DFT-PBEsol run on zinc-blende CdTe in F-43m, (110) surface, 11.7 Å film (remark: doubtful: it includes the strain energy of another functional's geometry) finished: specific surface energy = 0.3 J/m2
DFT (LDA) run on Al₂In₂Sb₃N in Cmm2 finished: formation energy = -0.1 eV per atom
DFT-PBEsol run on silicon-II, (0 0 1) face, 8.6 Å film finished: average nearest-neighbor distance ⟨d_NN⟩ = 2.439 Å, z_max − z_min of the slab's atomic positions = 7.922 Å, minimum nearest-neighbour distance = 2.416 Å
PW91 run on PbMg2S3O12 in P63/m, neutral Mg vacancy, 36-atom cell, from the pure elements (remark: doubtful: it includes the strain energy of another functional's geometry) finished: ΔE_f = 8.6 eV
DFT (LDA) run on VNbSe₄ in Cmmm, (1 0 0) face, 13.0 Å film (remark: doubtful) finished: net magnetization = 0.1 μ_B/atom
DFT-PBE run on LiNiP, (100) film, about 8 Å thick (on the ordered crystal's own axes), with Cd for the outermost Li finished: work function φ = 4.5 eV
DFT-PBEsol run on Au₃Cu₃Sn₅Bi in P3m1, point defect Ag_Au (site 2 of 3), 16.7% Ag finished: DOS within ~0.4 eV of E_F = 0.367 states/eV per atom
DFT-PBEsol run on Li₁₁Mg in P6̄m2, point defect Zn_Li (site 4 of 6), 1 in 44 finished: energy of substitution = -0.1 eV
DFT-PBE run on Sc₂OSeTe in R3m finished: DOS within ~0.2 eV of E_F = 0.167 states/eV per atom
r²SCAN+D3(BJ) run on HfZrSn₄S₈Se₄ in P1, point defect V_Se× (site 2 of 4), 36-atom cell (remark: doubtful: the moment doesn't fit the electron count, so bands are partly filled on this k-mesh) finished: net spin magnetization integrated over the cell = 1.817 Bohr magnetons, largest atomic spin magnetic moment = 0.241 Bohr magnetons
DFT-r2SCAN run on palladium silicide in Fm3̄m, point defect Au_Pd, 1 in 16 (remark: doubtful: the average over energy may be far from the value at the Fermi level itself, and can even change the other way) finished: DOS within ~0.4 eV of E_F = 0.458 states/eV per atom
MACE-MPA-0 (machine-learned potential) run on C49 TiSi2 in Cmcm, W substituting for Ti, 1 in 10 finished: energy of substitution = 1.4 eV
DFT-PBEsol run on WMo3C4 in P63/mmc, S substituting for C (next to 6 Mo), 1 in 16 finished: DOS within ~0.4 eV of E_F = 0.310 states/eV per atom
r²SCAN+D3(BJ) run on Ga₂AlAs₃ in P3m1, (112̄0) face, 4.0 Å film finished: E_vac − E_CBM = 3.6 eV
DFT-PBE run on FeTeS in Pmn2₁, (0 1 0) face, 14.6 Å film (remark: doubtful) finished: specific surface energy = 1.1 J/m2
vdW-DF-cx run on ZrAsBr in P3m1, ultrathin sheet, 2 layers finished: computed energy gap = 1.0 eV
DFT-r2SCAN run on Nb₅C₂N₃ in P6̄m2, point defect N_C×, 40-atom cell, from the pure elements (remark: doubtful: it includes the strain energy of another functional's geometry) finished: ΔE_f = -2.3 eV
DFT-PBEsol run on Ga₅AlN₃P₃ in P3m1, point defect V_Ga× (site 5 of 5), 48-atom cell finished: maximum change in position of a host atom = 0.366 Å
DFT-PBEsol run on cubic cadmium(II) fluoride, (1 1 1) face, 12.7 Å film finished: ionization potential (IP) = 8.2 eV; vs experiment: CdF2 (Fm-3m): ionisation energy 11.7 eV (photoemission threshold, UPS)
PET-MAD-S 1.6 (machine-learned potential) run on PdSeS in Pca2₁, (1 0 0) face, 8.5 Å film finished: specific surface energy = 0.7 J/m2
DFT-HSE06 run on Hf3ZrS8 in C2/m finished: computed largest gap near E_F = 1.537 eV, computed electronic gap between occupied and empty levels = 1.537 eV
DFT-PBE run on In₂GaAl₃P₃N₃ in Cm finished: theoretical density = 4.234 g/cm^3, average nearest-neighbor distance ⟨d_NN⟩ = 2.086 Å, a-axis length = 6.407 Å, b = 10.86 Å, lattice parameter c = 5.810 Å, conventional unit cell angle β = 90.42 degrees
PBE+D3(BJ) run on TiSn₂Se₆ in R3̄, ultrathin sheet, 1 layer finished: average nearest-neighbor distance ⟨d_NN⟩ = 2.623 Å, geometric thickness (center to center of the outermost atoms) = 3.152 Å, a-axis length = 6.498 Å
DFT-PBE run on HfTa₂C₃ in P2/m, point defect Si_C (site 2 of 4), 16.7% Si finished: DOS within ~0.4 eV of E_F = 0.302 states/eV per atom
DFT-PBE run on Ca2CrMoO8 in I-4m2 (remark: doubtful) finished: computed energy gap = 2.7 eV
r²SCAN+D3(BJ) run on Hg4STe3 in Fmm2 finished: volume = 32 Å3/atom
EAM (force field) run on Ti₂Mo₅ in C2/m, (1 0 0) face, 9.8 Å film finished: specific surface energy = 1.9 J/m2
BLYP run on SrCl2 in Pnnm (remark: doubtful: it includes the strain energy of another functional's geometry) finished: formation energy = -2.6 eV per atom; vs experiment: SrCl2 (Fm-3m): formation enthalpy -828.4 kJ/mol (298 K)
vdW-DF-cx run on Rb₃NaMg₄F₁₂ in Im3̄m finished: conduction-band effective mass = 0.50 m_0
DFT-PBEsol run on IrSn₂ in Fm3̄m finished: formation energy = -0.3 eV per atom
r²SCAN+D3(BJ) run on Nb₂WCN₂ in P3m1, point defect V_C×, 24-atom cell, from the pure elements finished: ΔE_f = 3.5 eV
PET-MAD-S 1.6 (machine-learned potential) run on ZrTa₄C₅ in C2/m, (1 0 0) face, 9.1 Å film finished: specific surface energy = 3.6 J/m2